Simulation summary

| compound | system | theory | remark | result |
|---|---|---|---|---|
| reaction Ir(MeCp)(cod)* + O* → Ir(cyclo[CCH2CH2CHCHCH2CH2CH])(MeCp)* + OH* on Ir(111) precovered with 7.4 O per nm² | 1.61 nm² cell, cod: 1,5-cyclooctadiene | rev-vdW-DF2 | - | length of the breaking C-H bond in the transition state 1.43 Å; H-O bond length in the transition state (forming bond) 1.15 Å; imaginary frequency of the transition state (magnitude, rigid slab) 806 1/cm; net charge on the adsorbate at the saddle point (Bader partitioning) 0.10 e; zero-point energy correction to the forward activation energy -0.15 eV |
| reaction Ni(iPr-dad)2* → Ni(CH3CH(CH3)NCHCHNC(CH3)CH3)(iPr-dad)* + H* on Al/Ni-terminated NiAl(110) precovered with 4.9 C2H5 per nm² | 1.64 nm² cell, iPr-dad: 1,4-diisopropyl-1,4-diazabutadiene | rev-vdW-DF2 | the barrier may be too high, as the path starts above the reactants' lowest state | length of the breaking C-H bond in the transition state 1.86 Å; imaginary frequency of the transition state (magnitude, rigid slab) 395 1/cm; net charge on the adsorbate at the saddle point (Bader partitioning) -0.05 e; zero-point energy correction to the forward activation energy -0.21 eV |
| reaction Rh(acac)3* → Rh(CH₃C(O)CHC(CH₂)O)(acac)2* + H* on Rh(211) precovered with 5.6 O per nm² | 1.78 nm² cell, acac: acetylacetonate | rev-vdW-DF2 | - | length of the breaking C-H bond in the transition state 1.53 Å; imaginary frequency of the transition state (magnitude, rigid slab) 740 1/cm; net charge on the adsorbate at the saddle point (Bader partitioning) 0.26 e; zero-point energy correction to the forward activation energy -0.15 eV |